Calculated properties

* SiO2 (Ia-3d): PBEsol B0 93 GPa [measured: SiO2 (amorphous, silica glass): bulk modulus = 37 GPa]
* Co9Ge8Sn (#187): r2SCAN B0 172 GPa
* GeNaTe2 (#13): r²SCAN+rVV10 B0 22 GPa
* B4C (#8): r2SCAN B0 246 GPa [measured: B4C (R-3m): bulk modulus = 234.9 GPa (ceramic, 298 K, ultrasonic)]
* Ga4Sb2SnTe (#121): r²SCAN+rVV10 B0 51 GPa
* AlPtSc (#62): r2SCAN B0 136 GPa
* CNTi2 (#166): r2SCAN B0 281 GPa
* KCuO2 (Cmcm): r²SCAN+U B0 41 GPa
* B5BeTi3 (#189): r2SCAN B0 233 GPa
* FeGe7Mn8N16 (#82): r2SCAN B0 165 GPa
* Sc4ZrN4 (I4/m): r2SCAN B0 177 GPa
* H7In6O14Sn (#1): r2SCAN B0 132 GPa